Calculated properties

Ba3 O7 Ta2 [I4/mmm, No. 139] by r²SCAN => average volume per atom 15.1 A^3/atom
Cs4 F7 Li3 [P321, No. 150] by LDA => average volume per atom 21.2 A^3/atom